Simulation summary

crystal & space group & functional & result \\
\hline
CsNpZrTe5 & Pmma & r2SCAN+rVV10 & atomic volume 35.2 A^3/atom \\
Yb2Ni7 & R-3m & DFT (r2SCAN) & ΔH$_f$ -0.25 eV per atom \\
CaPd$_4$Zn$_8$ & I4/mmm & DFT (r2SCAN) & modulus of elasticity in shear 36.0 GPa; Young's modulus 97.2 GPa; Poisson coefficient 0.35; theoretical density 7.99 g cm⁻³; bulk modulus B 109 GPa; universal elastic anisotropy (A$_U$) 1.5 \\
Sc$_2$Fe$_3$Si$_4$ & P2$_1$/c & DFT (r2SCAN) & average Bader charge of Sc 1.49 e; average Bader charge of Fe -0.29 e; average Bader charge of Si -0.53 e \\